ordered In0.5Ga0.5VO4 (space group P-3m1, trigonal) by PBE+U → net magnetic moment μ 0.0 μB per atom
Ti4Ir5Ni (space group P4/mmm, tetragonal) by RPBE (remark: doubtful) → net magnetic moment μ 0.0 μB per atom
Na5MnO5 (space group C2/c, monoclinic), spin-polarized, FM by DFT-HSE06 → net magnetic moment μ 0.2 μB per atom
NaV3Fe2O8 (space group R3m, rhombohedral) by PBE+U → net magnetic moment μ 0.4 μB per atom
β-Fe2PO5, +0.8% strain applied along the [001] axis by DFT-PBEsol → net magnetic moment μ 0.0 μB per atom
Y4Co2NiAl16 (space group P4/mmm, tetragonal) by DFT-PBE → net magnetic moment μ 0.0 μB per atom
Fe6AgSn4 (space group R-3m, rhombohedral) by WC → net magnetic moment μ 1.1 μB per atom
K3Ni2O4 (space group Cmcm, orthorhombic) by DFT-r2SCAN → net magnetic moment μ 0.0 μB per atom